First-principles data

trigonal GaAlN$_2$ [P3m1, No. 156] by r²SCAN → E$_f$ -1.1 eV atom⁻¹
monoclinic copper metaphosphate (CuP$_2$O$_6$) [C2/c, No. 15] by r²SCAN → E$_f$ -2.0 eV atom⁻¹